{"compound": "As substituting for Si at the Σ7 (321)[-111] symmetric tilt grain boundary in diamond-cubic Si", "system": "substituting on the most compressed Si site, charge +1, one solute atom per 1.66 nm²", "method": "r2SCAN", "remark": "not checked against measurements; no finite-size charge correction", "segregation energy from substitutional solution in bulk silicon (negative when the solute is bound) [eV]": -0.13}